Calculated properties

Calculations on the reaction Ru(Me-amd)* + H* → Ru* + HMe-amd* on Ru(10-15) (HMe-amd: N,N'-dimethylacetamidine, Me-amd: N,N'-dimethylacetamidinate) with optB88-vdW//rev-vdW-DF2 (remark: this method puts whole depositions too far uphill) yield a reaction energy at infinite separation of the adsorbed species of 0.28 eV.
Calculations on conversion of surface-bound cyclo[CCH(O)CH₂CH₂CCHCH₂CH₂] to cyclo[CCH(O)CH₂CH₂CCHCH₂CH] by O adatoms, with OH* as co-product, on Ir(111) with RPBE//rev-vdW-DF2 (remark: not checked against measurements) yield a reaction energy at infinite separation of the adsorbed species of -0.35 eV.
Calculations on CH₂CHCH* → CH₂CHC* + H* on Rh(111) with RPBE//rev-vdW-DF2 (remark: not checked against measurements) yield a reaction energy at infinite separation of the adsorbed species of -0.17 eV.
With r²SCAN+rVV10//rev-vdW-DF2, we obtain for Mo(321): cyclo[C(CHCH)CCHCHCHCH]* → cyclo[C(CHCH)CCCHCHCH]* + H* (remark: not checked against measurements) a reaction energy at infinite separation of the adsorbed species of -1.05 eV.
With RPBE//rev-vdW-DF2, we obtain for the reaction AlH3* + ScBr3* → AlH3Br* + ScBr2* on Al/Sc-terminated Al3Sc(111) (remark: this method puts whole depositions too far uphill) a reaction energy at infinite separation of the adsorbed species of 0.98 eV.
Calculations on the surface reaction Ru(CO)₄_ads → Ru(CO)₃_ads + CO_ads on RuAl(100), Al termination with optB88-vdW//rev-vdW-DF2 (remark: this method puts whole depositions too far uphill) yield a reaction energy at infinite separation of the adsorbed species of -0.66 eV.
With RPBE//rev-vdW-DF2, we obtain for BBB_ads → B2_ads + B_ads on silicon-terminated tetragonal WSi₂(112) (remark: not checked against measurements; an adsorbed atom has sunk below the surface) a reaction energy at infinite separation of the adsorbed species of 0.39 eV.
Calculations on the reaction CH4* → CH3* + H* on Al/Ni-terminated NiAl(110) precovered with 5.3 CH3 per nm² (0.94 nm² cell) with r²SCAN+rVV10//rev-vdW-DF2 (remark: not checked against measurements) yield a reaction energy at infinite separation of the adsorbed species of 0.29 eV.
With PBE0-D3(BJ) on r²SCAN+rVV10 geometries, we obtain for the reaction Si-C + HF → Si-F + H-C of one molecule with one Si-C bond in hydrogenated amorphous silicon carbonitride (a-SiCN:H, 21 at.% H, Si₄₆N₃₂C₂₆H₂₈ cell) (at one 1.96 Å Si–C bond selected for a low transition-state energy, attacked Si coordinated by 1 N and 3 C, leaving C by 4 Si at 85°, 110° and 132° to that bond) (remark: the same calculation in r2SCAN+rVV10 missed its lab check on reaction energies; the glass is a bond-switching model; this glass's gap and easiest reactions may be those of defects) an overall reaction energy from the free gas molecule and guest-free glass to the product (negative if downhill) of -1.01 eV.
Calculations on the reaction GeH4(g) → GeH3* + H* (dissociative adsorption) at two neighbouring rebonded atoms at a step's foot (bare Si and bare Si) on stepped silicon (001)-(2×1) surface, rebonded SB edge structure, all other surface sites capped by H (4.73 nm² surface cell) with r²SCAN+rVV10 (remark: not checked against measurements; other bonds change too; the product isn't quite the equation's) yield a reaction energy relative to the separated reactants of -1.25 eV.
Calculations on the reaction MoNI3* + H* → MoNI2* + HI* on Mo/N-terminated β-Mo2N(001) with optB88-vdW//rev-vdW-DF2 (remark: this method puts whole depositions too far uphill; the program warned about an electronic state) yield a reaction energy at infinite separation of the adsorbed species of 1.89 eV.
With r²SCAN+rVV10//rev-vdW-DF2, we obtain for SiBr₂I_ads → SiBr₂_ads + I_ads on silicon-terminated tetragonal MoSi₂(112) (remark: not checked against measurements) a reaction energy at infinite separation of the adsorbed species of -0.49 eV.
With optB88-vdW//rev-vdW-DF2, we obtain for the elementary step HCO* → CH* + O* at the Al/Ir-terminated (110) surface of IrAl (remark: not checked against measurements) a reaction energy at infinite separation of the adsorbed species of 0.04 eV.
Calculations on the reaction N-H* + Hf(NMe2)4 → N-Hf(NMe2)3* + HNMe2 (first ligand exchange) on amorphous Si3N4 with 4.3 NH2 and 4.3 NH per nm² (1.16 nm² surface cell) with ωB97M-V//r²SCAN+rVV10 (remark: not checked against measurements; its edge-sharing tetrahedra may be unusually reactive; one patch of a glass that a learned potential made) yield an energy of the separated products relative to the separated reactants of -0.85 eV, a reaction energy from separated reactants to adsorbed products, before desorption of -1.63 eV and an energy required to desorb the gaseous product of 0.78 eV.
Calculations on the reaction PF* → F* + P* on Si-terminated CoSi2(111) with r²SCAN+rVV10//rev-vdW-DF2 (remark: not checked against measurements) yield a reaction energy at infinite separation of the adsorbed species of -0.68 eV.
Calculations on cleavage of fluorine from surface-bound Al(CH₃)₂F, with Al(CH₃)₂ and F both staying adsorbed, on Al₃Ti(110) terminated by aluminum with RPBE//rev-vdW-DF2 (remark: this method puts whole depositions too far uphill) yield a reaction energy at infinite separation of the adsorbed species of 0.33 eV.
With r²SCAN+rVV10//rev-vdW-DF2, we obtain for the SiO_ads → O_ads + Si_ads step on the Si-terminated Mo₃Si(110) surface (remark: not checked against measurements) a reaction energy at infinite separation of the adsorbed species of 0.24 eV.
Calculations on the reaction pyridine → C5H5N(H)* (in which the surface's O-H bond parts, with what it took from the surface in brackets) on OH-terminated a-MoO₃ (4.1 OH/nm²) as a model for molybdenum native oxide (1.46 nm² supercell) with rev-vdW-DF2//r²SCAN+rVV10 (remark: not checked against measurements; one patch of a glass that a learned potential made; other bonds change too) yield a reaction energy to the adsorbed products, relative to the separated reactants of -1.64 eV.
With r²SCAN+rVV10//rev-vdW-DF2, we obtain for the reaction CH3NH* → CH2NH* + H* on Si-terminated NbSi2(10-12) (remark: not checked against measurements) a reaction energy at infinite separation of the adsorbed species of 0.46 eV.
With RPBE//rev-vdW-DF2, we obtain for Si–N bond cleavage in SiN* to form Si* and N* on Si-terminated PtSi(011) (axis convention b < a < c) (remark: not checked against measurements; the surface itself rearranges) a reaction energy at infinite separation of the adsorbed species of 0.92 eV.
With r²SCAN+rVV10, we obtain for the reaction N-H* + Ru(EtCp)(dmpd) → N-Ru(EtCp)* + Hdmpd (Ru(EtCp)(dmpd) = (2,4-dimethylpentadienyl)(ethylcyclopentadienyl)ruthenium) on AlN(0001) with a mixed 3:1 NH₂:NH₃ termination, one group on every top Al atom (1.00 nm² supercell) (remark: not checked against measurements; the polar slab has an unscreened field) a reaction energy between isolated reactants and isolated products of 0.39 eV.
With RPBE//rev-vdW-DF2, we obtain for the surface reaction Al(C₂H₅)Cl_ads → AlCl_ads + C₂H₅_ads on Al₃Ta(110), Al termination (remark: this method puts whole depositions too far uphill) a reaction energy at infinite separation of the adsorbed species of 0.56 eV.
With optB88-vdW//r²SCAN+rVV10, we obtain for the reaction [C4H7O]* + Hf(MeCp)2Me(OMe) → Me* + [C4H7O]Hf(MeCp)2(OMe)* (Hf(MeCp)2Me(OMe) = methoxo(methyl)bis(methylcyclopentadienyl)hafnium) at a full inhibitor layer of butanal (bound by butanal → C4H7O* + ½ H2; 4.0 per nm²), less one molecule per cell, on bare W(110) surface (1.48 nm² supercell) (remark: not checked against measurements) a reaction energy to the adsorbed products, relative to the separated reactants of -1.04 eV.
With r²SCAN+rVV10, we obtain for the reaction C4H9S* → C4H8 + S* + H* at a full inhibitor layer of butanethiol (bound by BuSH + OH* → C4H9S* + H2O; 2.7 per nm²) on amorphous TiO2 with 4.1 OH per nm² (1.46 nm² cell) (remark: this method missed its lab check on layers' densities and losses; one patch of a glass that a learned potential made; other bonds change too) a heat of reaction at the DFT energy level (ΔE), to adsorbed products of 1.24 eV, an E_rxn, separated final state of 1.89 eV and an energy of desorption of the volatile product of 0.65 eV.